Calculations on Ag3AsSe3 in R3c (+1% biaxial strain in the (0001) plane) with PBEsol yield a (0001) out-of-plane strain of -1.443 %.